First-principles data

Compound	Space group	Theory	Calculated band gap Eg [eV]
Sc4GeSe2S	P2/m	optB88-vdW	0.00